DFT results

Formula & Case & Functional & Remark & Result \\
\hline
free-standing Hf$_{0.5}$Zr$_{0.5}$O$_{2}$ slab (parent phase: polar orthorhombic Pca21, orientation: (001), cation layers: 6) & c is the polar axis, cation planes alternate between Hf and Zr, top and bottom surfaces each have 2 O replaced by 2 × 2 F per cell (26 Å²), face names follow the as-cut polarization & r²SCAN+rVV10 & not checked against measurements; the film left that phase as it relaxed, and what it became depends on the search & effective coordination number (ECN) in cation layer 1, counting from the positively polarised face 6.9; effective coordination number (ECN) in cation layer 2, counting from the positively polarised face 6.7; effective coordination number (ECN) in cation layer 3, counting from the positively polarised face 6.7; effective coordination number (ECN) in cation layer 4, counting from the positively polarised face 6.7; effective coordination number (ECN) in cation layer 5, counting from the positively polarised face 6.7; effective coordination number (ECN) in cation layer 6, counting from the positively polarised face 6.9 \\
substrate-free GeO$_{2}$ film (tetragonal rutile, P42/mnm) with (100) orientation and 5 layers of cations & no adsorbates & r²SCAN+rVV10 & not checked against measurements & effective coordination number (ECN) in cation layer 1 from the surface, top and bottom averaged 4.8; effective coordination number (ECN) in cation layer 2 from the surface, top and bottom averaged 6.0; effective coordination number (ECN) in cation layer 3 from the surface, top and bottom averaged 6.0 \\